Simulation summary

## silyl-transfer reaction SiH2I2 + SiH2Cl2 → SiH2ISiHCl2 + HI in the gas phase
transition-state theory with Eckart tunneling on ωB97M-V//ωB97X-D3(BJ) results
remark: not checked against measurements
decadic logarithm of the fraction of reactive collisions in the infinite-pressure limit at 100 °C: -35.8
decadic logarithm of the fraction of reactive collisions in the infinite-pressure limit at 200 °C: -29.4
decadic logarithm of the fraction of reactive collisions in the infinite-pressure limit at 300 °C: -25.1
decadic logarithm of the fraction of reactive collisions in the infinite-pressure limit at 400 °C: -22.1

## gas-phase reaction SiH2Cl2 + SiH4 ⟶ 2 SiH3Cl
transition-state theory with Eckart tunneling on ωB97M-V//ωB97X-D3(BJ) results
remark: not checked against measurements
decadic logarithm of the fraction of reactive collisions in the infinite-pressure limit at 100 °C: -28.3
decadic logarithm of the fraction of reactive collisions in the infinite-pressure limit at 200 °C: -23.0
decadic logarithm of the fraction of reactive collisions in the infinite-pressure limit at 300 °C: -19.6
decadic logarithm of the fraction of reactive collisions in the infinite-pressure limit at 400 °C: -17.1

## the gas-phase protolysis Pt(MeCp)(CH3)(NH2)2 + NH3 → Pt(MeCp)(NH2)3 + CH4
transition-state theory with Eckart tunneling on ωB97M-V//ωB97X-D3(BJ) results
remark: this method missed its lab check on rates
decadic logarithm of the fraction of reactive collisions in the infinite-pressure limit at 100 °C: -32.3
decadic logarithm of the fraction of reactive collisions in the infinite-pressure limit at 200 °C: -26.8
decadic logarithm of the fraction of reactive collisions in the infinite-pressure limit at 300 °C: -23.0
decadic logarithm of the fraction of reactive collisions in the infinite-pressure limit at 400 °C: -20.3

## the gas-phase protolysis Nb(N(CH3)2)5 + CH3OH → Nb(N(CH3)2)4(CH3O) + HN(CH3)2
transition-state theory with Eckart tunneling on ωB97M-V//ωB97X-D3(BJ) results
remark: this method missed its lab check on rates; overstated, as the saddle lies below the reactants
decadic logarithm of the fraction of reactive collisions in the infinite-pressure limit at 100 °C: -5.2
decadic logarithm of the fraction of reactive collisions in the infinite-pressure limit at 200 °C: -5.4
decadic logarithm of the fraction of reactive collisions in the infinite-pressure limit at 300 °C: -5.6
decadic logarithm of the fraction of reactive collisions in the infinite-pressure limit at 400 °C: -5.6